{"compound": "Au4AgSn3", "space_group": "Pmm2, #25", "system": "+1% strain applied along the [001] axis", "method": "PBEsol", "volume per atom [A^3/atom]": 21.7}
{"compound": "Fe5Ni", "space_group": "P4/mmm, #123", "method": "SCAN+rVV10", "remark": "not the ground state", "density of electronic states g(E) within roughly 0.2 eV on either side of the Fermi level [states/eV per atom]": 0.696, "spin polarisation in the vicinity of the Fermi level [%]": -61.01, "highest spin moment of any atom [Bohr magnetons]": 2.807}
{"compound": "CsZnAgSe2", "space_group": "Cmme, #67", "method": "r2SCAN", "E_f [eV atom⁻¹]": -0.88}
{"compound": "InAlPSb", "space_group": "Pmm2", "system": "on the lattice of InGaPSb", "method": "PET-OMat-S (machine-learned potential)", "remark": "without LO-TO splitting", "highest Γ-point phonon frequency [cm-1]": 366}
{"compound": "Cd3Zn3S2Se4", "space_group": "P3m1, #156", "method": "HSE06", "volume per atom [A^3/atom]": 24.9}
{"compound": "Ba2N2F", "space_group": "C2/c, #15", "system": "(001) biaxial strain, ε_∥ = +2%, ε_⊥ = 0", "method": "HSE06", "remark": "doubtful: a missing or small moment may come from starting with too little spin, or none", "calculated bandgap energy [eV]": 0.00}
{"compound": "PbSi2Ge3", "space_group": "Imm2", "system": "on the lattice of SnSi2Ge3", "method": "r2SCAN", "mean nearest-neighbour (NN) spacing [Å]": 2.422, "avg. NN distance at the Pb site (4 neighbors) [Å]": 2.669}
{"compound": "SrNiSn3", "space_group": "I4mm, #107", "expt.": "band gap 0 eV (a metal, no gap)", "method": "HSE06", "calculated bandgap energy [eV]": 0.00}
{"compound": "EuOF", "space_group": "R-3m, #166", "method": "PBEsol", "net spin moment [μB/atom]": 2.00}
{"compound": "TiWMo2Si8", "space_group": "Pmmm, #47", "method": "HSE06", "volume per atom [A^3/atom]": 13.4}
{"compound": "HfFe5", "space_group": "F-43m", "system": "+3.6% uniaxial strain along [110], other dimensions held", "method": "PBEsol", "net spin moment [μB/atom]": 1.74}
{"compound": "V3Ta2NbC6", "space_group": "P-3m1", "method": "PET-OMAD-S (machine-learned potential)", "E_f [eV atom⁻¹]": -0.56}
{"compound": "Hf2W3Mn", "space_group": "R-3m, #166", "system": "constrained to the Hf2Cr3Mn lattice", "method": "r2SCAN", "mean nearest-neighbour (NN) spacing [Å]": 2.619, "avg. NN distance at the W site (6 neighbors) [Å]": 2.481}
{"compound": "Ba4CuZn", "space_group": "P4/mmm, #123", "method": "r2SCAN", "lowest ω_opt(Γ) (< 0 if imaginary) [cm-1]": 20.21}
{"compound": "LaYPd2", "space_group": "Amm2, #38", "method": "r2SCAN", "λ_ep": 0.330, "mean free path l_e of conduction electrons at room temperature [nm]": 6.758}
{"compound": "Rb2GeF4Br2", "space_group": "I4/mmm, #139", "system": "+2.25% biaxial strain parallel to (100)", "method": "HSE06", "calculated bandgap energy [eV]": 5.31}
{"compound": "PtNiCoAl3", "space_group": "P4mm, #99", "method": "r2SCAN", "E_f [eV atom⁻¹]": -0.72}
{"compound": "In2Ga2As3Sb", "space_group": "R3m", "method": "PET-OMAD-S (machine-learned potential)", "remark": "without LO-TO splitting", "highest Γ-point phonon frequency [cm-1]": 243}
{"compound": "Y2Na2S2TeSe", "space_group": "Amm2", "method": "r2SCAN-L", "electron band mass [m0]": 0.44}
{"compound": "LaMo2Si2C", "space_group": "P4/mmm, #123", "system": "+2.4% strain applied along the [110] axis", "method": "HSE06", "lowest ω_opt(Γ) (< 0 if imaginary) [cm-1]": 117.7}
{"compound": "RhMg", "space_group": "R-3m, #166", "method": "PBEsol", "bulk elastic modulus [GPa]": 129}
{"compound": "K2NaIrH6", "space_group": "Fm-3m", "method": "r2SCAN+D3(BJ)", "static relative permittivity": 7.3}
{"compound": "HfNbAg", "space_group": "P4/nmm, #129", "method": "HSE06", "density of electronic states g(E) within roughly 0.2 eV on either side of the Fermi level [states/eV per atom]": 0.628}
{"compound": "VNbMoP3", "space_group": "R3, #146", "system": "-1.6% biaxial strain parallel to (0001)", "method": "r2SCAN", "volume per atom [A^3/atom]": 14.3}